formula, symmetry, system, theory, remark, result
orthorhombic TaSiCSn, No. 25, under 2.5 GPa, GGA-PBEsol, -, DOS within ~0.2 eV of E_F 0.536 states/eV per atom; Fermi-surface average of v_F 3.900 10⁵ m/s
tetragonal BaHg₂As₂, No. 139, "under uniaxial strain of +2.4% in the [110] direction, other dimensions fixed", GGA-PBEsol, -, "DOS within ~0.2 eV of E_F 0.401 states/eV per atom; strain energy 2.642 meV atom⁻¹; σ (uniaxial, tension positive) 1.427 GPa"
cubic Li₃In, No. 225, constrained to the Li₃Cd lattice, GGA-PBEsol, -, DOS within ~0.2 eV of E_F 0.391 states/eV per atom; Fermi-surface average of v_F 8.555 10⁵ m/s; Hill-averaged shear modulus G_H 15.86 GPa; Young's modulus (Voigt–Reuss–Hill average) 39.74 GPa; elastic stiffness coefficient c11 35.29 GPa; elastic stiffness coefficient c12 22.53 GPa
CrSbI, P-6m2, -, optB88-vdW, -, DOS within ~0.2 eV of E_F 0.761 states/eV per atom; spin polarization near the Fermi level 76.55 %; max. atomic spin moment m_s 3.875 μ_B
tetragonal CuGaS₂, No. 123, -, GGA-PBE, -, DOS within ~0.2 eV of E_F 0.373 states/eV per atom; Fermi-surface average of v_F 7.019 10⁵ m/s
monoclinic Ag₅CuSn₂, No. 6, -, GGA-PBE, "doubtful: the k-mesh, or the interpolation on it, may be too coarse", DOS within ~0.2 eV of E_F 0.275 states/eV per atom
Mg4InSb, R-3m, -, r²SCAN, doubtful, DOS within ~0.2 eV of E_F 0.196 states/eV per atom
trigonal PtTe₂, No. 164, -, PBE+D3(BJ), -, DOS within ~0.2 eV of E_F 0.420 states/eV per atom; Fermi-surface average of v_F 5.906 10⁵ m/s
monoclinic CoNiGeSi, No. 6, "under uniaxial strain of -2.4% in the [100] direction, other dimensions fixed", RPBE, -, "DOS within ~0.2 eV of E_F 0.380 states/eV per atom; strain energy 5.528 meV atom⁻¹; σ (uniaxial, tension positive) -6.133 GPa"
cubic ordered Ta₀.₅Nb₀.₅W, No. 216, -, GGA-PBE, -, DOS within ~0.2 eV of E_F 0.655 states/eV per atom; Fermi-surface average of v_F 7.154 10⁵ m/s
tetragonal RuNbN₂, No. 123, under 12 GPa, SCAN, -, DOS within ~0.2 eV of E_F 0.274 states/eV per atom; Fermi-surface average of v_F 6.425 10⁵ m/s
monoclinic InVTe₄, No. 10, "ε_biax = +2.25% in the (001) plane, all other strains zero", LDA, -, DOS within ~0.2 eV of E_F 0.799 states/eV per atom; spin polarization near the Fermi level 2.42 %; max. atomic spin moment m_s 0.281 μ_B
orthorhombic MoAl, No. 65, -, GGA-PBE, -, DOS within ~0.2 eV of E_F 0.570 states/eV per atom; Fermi-surface average of v_F 5.978 10⁵ m/s
orthorhombic CrTiZrN₃, No. 44, +1% (001) biaxial strain, GGA-PBE, -, DOS within ~0.2 eV of E_F 0.359 states/eV per atom; spin polarization near the Fermi level -19.75 %; max. atomic spin moment m_s 2.158 μ_B; strain energy 2.872 meV atom⁻¹; average in-plane stress (σ_xx + σ_yy)/2 (tensile > 0) 4.583 GPa
rock-salt EuS, -, uniaxially strained by -0.8% along [111], GGA-PBEsol, doubtful, DOS within ~0.2 eV of E_F 0.713 states/eV per atom; spin polarization near the Fermi level 82.23 %
monoclinic Sb₄Bi₃I₃, No. 12, -, AM05, -, DOS within ~0.2 eV of E_F 0.620 states/eV per atom